Computed values

r2SCAN meta-GGA gives BiVO4 (bismuth vanadate) (P-4m2, tetragonal) (at 20 gigapascals) a total DOS at the Fermi energy of 0.815 states/eV per atom. RPBE+D3 gives Cu2CdSnO4 (P-3m1, trigonal) (at 20 gigapascals) a total DOS at the Fermi energy of 0.618 states/eV per atom and a maximum spin magnetic moment on a single atom of 0.005 μ_B. SCAN predicts that WAsI (P-6m2, hexagonal) (at 4 gigapascals) has a total DOS at the Fermi energy of 0.714 states/eV per atom. DFT (PBE) predicts that Tl2TaNbS5O (Pmmm, orthorhombic) (remark: doubtful) has a total DOS at the Fermi energy of 0.216 states/eV per atom. DFT-LDA gives WCu (Cmme, orthorhombic) (lattice fixed to that of WAg) a total DOS at the Fermi energy of 0.496 states/eV per atom and a mean carrier speed at the Fermi energy of 4.884 10⁵ m/s. DFT (PBE) gives ZrNbN2 (P3m1, trigonal) (shear strain of +2.25% between the [1-100] and [0001] directions) a total DOS at the Fermi energy of 0.806 states/eV per atom, a mean carrier speed at the Fermi energy of 2.692 10⁵ m/s and a shearing stress of 0.914 GPa. DFT (PBEsol) predicts that face-centered cubic gold has a total DOS at the Fermi energy of 0.281 states/eV per atom, a mean carrier speed at the Fermi energy of 13.39 10⁵ m/s, a GH of 24.46 GPa, a modulus of elasticity (Hill average) of 70.14 GPa, a single-crystal elastic constant C12 of 166.8 GPa and a single-crystal elastic constant C44 of 36.35 GPa. Experimentally, it has a shear modulus of 28 GPa (fcc, polycrystal), a Young's modulus of 79 GPa (fcc), a C12 of 164 GPa (single crystal, 298 K, adiabatic) and a C44 of 42 GPa (cubic, single crystal, 296.5 K). DFT (PBE) predicts that Hg2Ga (P-62m, hexagonal) has a total DOS at the Fermi energy of 0.369 states/eV per atom. r2SCAN meta-GGA predicts that Zr2Nb3C2N3 (Cm, monoclinic) (+3% [100] uniaxial strain) has a total DOS at the Fermi energy of 0.343 states/eV per atom. DFT (PBEsol) predicts that Ni2GeSi (Pmc21) (-3.6% uniaxial strain along [100], other dimensions held) has a total DOS at the Fermi energy of 0.301 states/eV per atom, an E_strain of 11.77 meV atom⁻¹ and a uniaxial stress σ (positive in tension) of -8.159 GPa. DFT (PBE) gives Sc3B2N5 (C2/m, monoclinic) a total DOS at the Fermi energy of 0.117 states/eV per atom. DFT (PBEsol) predicts that Zn2AsI (P-6m2, hexagonal) has a total DOS at the Fermi energy of 0.202 states/eV per atom and a mean carrier speed at the Fermi energy of 5.899 10⁵ m/s. DFT (PBEsol) gives an ultrathin sheet of MnFeP2Te6 (remark: doubtful) a total DOS at the Fermi energy of 0.565 states/eV per atom, a spin polarisation near the Fermi level of -41.26 % and a maximum spin magnetic moment on a single atom of 3.008 μ_B. PBE+D3(BJ) gives ReWS3Se (P3m1, trigonal) a total DOS at the Fermi energy of 0.336 states/eV per atom and a maximum spin magnetic moment on a single atom of 0.360 μ_B. RPBE gives CoSi (cobalt monosilicide) (P6_3/mmc, hexagonal) a total DOS at the Fermi energy of 0.852 states/eV per atom and a mean carrier speed at the Fermi energy of 3.463 10⁵ m/s. r2SCAN meta-GGA predicts that Co2ZrSi2 (I4/mmm, tetragonal) ((001) biaxial strain, ε∥ = +3%, ε⊥ = 0) has a total DOS at the Fermi energy of 0.543 states/eV per atom. AM05 gives PdPtGe2 (P4mm, tetragonal) (initial symmetry Pmm2) a total DOS at the Fermi energy of 0.160 states/eV per atom, a mean carrier speed at the Fermi energy of 9.475 10⁵ m/s and an energy difference ΔE with respect to the P4mm phase of 0.00 meV atom⁻¹. PBE+D3(BJ) predicts that W2NbS4Se2 (Cm) has a total DOS at the Fermi energy of 0.366 states/eV per atom. DFT-LDA gives SnWS2Se2 (P3m1, trigonal) a total DOS at the Fermi energy of 0.256 states/eV per atom. r2SCAN meta-GGA predicts that WMo (Cmmm, orthorhombic) ((100) biaxial strain, ε = +1%) has a total DOS at the Fermi energy of 0.464 states/eV per atom and a mean carrier speed at the Fermi energy of 8.364 10⁵ m/s. DFT-LDA predicts that Sn2VTe3S2Se (P3m1) has a total DOS at the Fermi energy of 0.680 states/eV per atom, a spin polarisation near the Fermi level of 46.40 % and a maximum spin magnetic moment on a single atom of 1.191 μ_B. DFT (PBEsol) gives TiNi (nitinol) (P4/nmm, tetragonal) a total DOS at the Fermi energy of 1.148 states/eV per atom and a mean carrier speed at the Fermi energy of 2.061 10⁵ m/s. DFT (PBE) predicts that NiCu (I4_1/amd, tetragonal) ((001) biaxial strain, ε = +1.5%) has a total DOS at the Fermi energy of 1.066 states/eV per atom, a mean carrier speed at the Fermi energy of 1.912 10⁵ m/s and an E_strain of 1.768 meV atom⁻¹. r2SCAN meta-GGA predicts that CsAu4Se3 (P4/mmm, tetragonal) has a total DOS at the Fermi energy of 0.361 states/eV per atom.